Within DFT-PBEsol, In3AlP3Sb (space group Pmm2, orthorhombic) ((100)-plane biaxial strain: +2%) is found to have a lowest q = 0 optical phonon frequency ν_opt (minus sign if imaginary) of 59.84 cm^-1.

Ca2LaTaO6 (space group R-3, rhombohedral) was studied in DFT-PBEsol, where its lowest q = 0 optical phonon frequency ν_opt (minus sign if imaginary) equals 117.1 cm^-1, its orientationally averaged electronic relative permittivity εr,∞ equals 4.436, its polarization-averaged long-wavelength refractive index equals 2.106 and its Δn (ne − no) equals -0.004.

Zr3AgZn2 (space group P4/mmm, tetragonal) was studied in TM (remark: doubtful: the cells may differ in a second way, such as a distortion that only some of them made, so their differences needn't come from the stated change), where its near-Fermi-level density of states (DOS, window half-width ≈ 0.4 eV) equals 0.897 states/eV per atom.

LaNb2Al4 (space group I4/mmm) was studied in DFT (r2SCAN), where its atomic volume equals 19.4 A^3/atom.

NbCrCo (space group Imma, orthorhombic) (external pressure of 6 GPa) was studied in DFT (r2SCAN), where its lowest q = 0 optical phonon frequency ν_opt (minus sign if imaginary) equals 122.7 cm^-1.

InBiS4 (space group P2/c) was studied in rSCAN (remark: doubtful: the gap is so narrow that the bands may be inverted), where its electron effective mass m* equals 0.27 mₑ.

Al2SnSe (space group I-42d, tetragonal) ((110)-plane biaxial strain: +2%) was studied in TM, where its calculated direct band gap equals 1.171 eV.

Within SCAN, Ru3TiAl2 (space group P-3m1, trigonal) is found to have a ΔHf of -0.92 eV atom⁻¹.

Ta3Mo5 (space group P4/mmm) was studied in mBEEF, where its atomic volume equals 16.0 A^3/atom.

ZnSnF6 (space group P312) was studied in DFT (r2SCAN), where its electron effective mass m* equals 0.50 mₑ.

MgCd2O3 (space group Cc) was studied in DFT (r2SCAN), where its Γ-point frequency of the computational cell's topmost phonon branch equals 529.9 cm^-1.

Si2ClF5 (space group I4mm, tetragonal) was studied in hybrid DFT (HSE06), where its calculated energy band gap equals 5.40 eV.

Ba3BeN2O (space group P4/mmm, tetragonal) was studied in DFT (r2SCAN), where its density equals 5.340 g/cm³, its mean nearest-neighbour (NN) spacing equals 2.185 Å, its cell length a equals 4.053 Å, its c lattice constant equals 8.803 Å and its mean distance between the Ba site and its first-shell neighbors equals 2.838 Å.

Within DFT-PBEsol, ZrNi2Si2 (space group I4/mmm) is found to have a ρλ along the c-axis of 7.075 10⁻¹⁶ Ω m².

Within DFT (r2SCAN), MgV2O5 (space group Cmcm, orthorhombic) is found to have an atomic volume of 12.6 A^3/atom.

MnTiF6 (space group Fm-3m) was studied in DFT (r2SCAN) (remark: without LO-TO splitting), where its highest-frequency Γ mode without LO–TO splitting equals 640 cm^-1.

Within rVV10, W2VS5Te (space group Cm, monoclinic) is found to have a near-Fermi-level density of states (DOS, window half-width ≈ 0.2 eV) of 0.323 states/eV per atom, a spin polarization ratio near the Fermi energy of -3.33 % and a maximum site-projected spin moment of 0.443 Bohr magnetons.

WO3 (space group P21/c) (+2.4% shear strain between [001] and [010]) was studied in PET-OMat-S (machine-learned potential) (remark: doubtful), where its ΔE vs. the undeformed cell equals 2.082 meV per atom and its shear stress equals 1.655 GPa.

antiperovskite Ca3SnO ((111)-plane biaxial strain: -0.75%) was studied in optB88-vdW, where its ΔE vs. the undeformed cell equals 1.262 meV per atom and its ⟨σ∥⟩ (tension positive) equals -1.121 GPa.

Within PET-OMat-S (machine-learned potential), TiNbNi2Zn2 (space group P-3m1, trigonal) (+1% uniaxial strain parallel to [1-100]) (remark: without LO-TO splitting) is found to have a highest-frequency Γ mode without LO–TO splitting of 314 cm^-1.

zirconium trisulfide (space group P21/m, monoclinic) (-1% uniaxial strain parallel to [100]) was studied in rVV10, where its atomic volume equals 21.3 A^3/atom.

Ag4SnSb (space group C2/m, monoclinic) was studied in PET-OMAD-S (machine-learned potential), where its ΔHf equals 0.05 eV atom⁻¹.

Within PET-OMAD-S (machine-learned potential), Al2NP (space group Pmn21, orthorhombic) ((001)-plane biaxial strain: -1.5%) is found to have an atomic volume of 14.3 A^3/atom.

Within DFT-PBEsol, Y2ScAu3O6 (space group C2/m, monoclinic) (remark: without LO-TO splitting) is found to have a highest-frequency Γ mode without LO–TO splitting of 661 cm^-1.